near-interface O vacancy in polar-face SiO2/4H-SiC interface model 3, interface 2 between 4H-SiC (C face, (000-1)) and amorphous SiO2, 5.2 Å into the SiO2, 2 Si nearest neighbours by HISS (remark: one site in one model; not converged with the cell's size; the same calculation in HSE06 missed its lab check) => effective correlation energy U_eff at charge state +1 -0.79 eV
an O vacancy near the interface of SiO2 on Si(110), 4.3 Å into the amorphous SiO2 from interface 1, at a site bonded to 2 Si by HISS (remark: one site in one model; the same calculation in HSE06 missed its lab check) => effective correlation energy U_eff at charge state +1 -2.10 eV